DFT results

| Compound | Case | Method | Remark | Average distance from In to its nearest neighbors [Å] | Minimum nearest-neighbor bond length d<sub>min</sub> of In [Å] | Largest first-shell In–neighbor separation [Å] | In off-center displacement [Å] | ⟨d<sub>NN</sub>⟩ of the replaced atom in the pure host [Å] | ⟨Δa/a⟩ expected on full cell relaxation [%] |
|---|---|---|---|---|---|---|---|---|---|
| Zn<sub>2</sub>SnO<sub>4</sub> (P<sub>4122</sub>) with In at 1.5×10²¹ cm⁻³ on 6.25% of Zn sites | periodic array of neutral dopants, site beside 6 O, at the undoped r2SCAN lattice, site symmetry 2 | r2SCAN | not checked against measurements; another form is close in energy, and other methods may prefer it | 2.161 | 2.115 | 2.213 | 0.00 | 2.123 | 0.607 |